formula & space group & theory & density of states within about 0.4 eV of the Fermi level [states/eV per atom] & shear modulus (Hill average) [GPa] & Young's modulus (Hill average) [GPa] & highest zone-centre vibration of the computed cell [cm⁻¹] & energy of mixing from Sc2ZnIn and Lu2ZnIn in the P4/mmm structure [meV/atom] & Poisson's ratio (Hill average) \\
\hline
LuSc3Zn2In2 & I4mm & PBEsol & 0.674 & 41.42 & 105.4 & 240.2 & 3.668 & 0.273 \\